First-principles data

transition-state theory on r2SCAN+rVV10 predicts that the reaction O-H* + Ru(PhEt)(Et-chd) → O-Ru(PhEt)(Et-chd·H)* (Ru(PhEt)(Et-chd) = (1-ethyl-1,4-cyclohexadiene)(ethylbenzene)ruthenium) at a full inhibitor layer of acetic acid (bound by AcOH + OH* → C2H3O2* + H2O; 3.4 per nm²) on amorphous SiO₂ film surface with an areal OH density of 4.1/nm² (lateral cell area 1.45 nm², under 10 Pa of gas) (remark: not checked against measurements; a spectator ligand has slipped on or left its metal; an unconfirmed saddle; one patch of a glass that a learned potential made; the product can fall back, so it assumes a further step that takes 1 s; the slab has a lower form; with estimated vibrations) has a log10 of the net turnover frequency in s⁻¹ at 150 °C, neglecting competing reactions of -30.1, a log10 of the net turnover frequency in s⁻¹ at 250 °C, neglecting competing reactions of -27.5 and a log10 of the net turnover frequency in s⁻¹ at 350 °C, neglecting competing reactions of -25.8.
transition-state theory on optB88-vdW//r2SCAN+rVV10 gives the reaction [C4H7O]* + Ru(tmm)(CO)3 → [C4H7O]Ru(tmm)(CO)2* + CO (Ru(tmm)(CO)3 = tricarbonyl(trimethylenemethane)ruthenium) at a full inhibitor layer of butanal (bound by butanal → C4H7O* + ½ H2; 3.8 per nm²), less one molecule per cell, on clean Ru(0001) (lateral cell area 1.57 nm², under 10 Pa of gas) (remark: not checked against measurements; from a constrained structure, not a true saddle; the separated products may be too high; with estimated vibrations) a log10 of the net turnover frequency in s⁻¹ at 150 °C, neglecting competing reactions of 0.2, a log10 of the net turnover frequency in s⁻¹ at 250 °C, neglecting competing reactions of 0.1 and a log10 of the net turnover frequency in s⁻¹ at 350 °C, neglecting competing reactions of 0.1.
transition-state theory on optB88-vdW//r2SCAN+rVV10 predicts that the reaction N-H* + HfCp(OMe)3 → N-Hf(C5H5)(OMe)2* + MeOH (HfCp(OMe)3 = (cyclopentadienyl)trimethoxohafnium) at a full inhibitor layer of acetylacetone (enol) (bound by Hacac + NH2* → C5H7O2* + NH3; 3.4 per nm²), less one molecule per cell, on amorphous Si₃N₄ with 4.3 NH₂ and 4.3 NH per 100 Å² of surface (lateral cell area 1.16 nm², under 10 Pa of gas) (remark: not checked against measurements; its edge-sharing tetrahedra may be unusually reactive; one patch of a glass that a learned potential made; the slab has a lower form; with estimated vibrations) has a log10 of the net turnover frequency in s⁻¹ at 150 °C, neglecting competing reactions of -15.2, a log10 of the net turnover frequency in s⁻¹ at 250 °C, neglecting competing reactions of -13.4 and a log10 of the net turnover frequency in s⁻¹ at 350 °C, neglecting competing reactions of -12.2.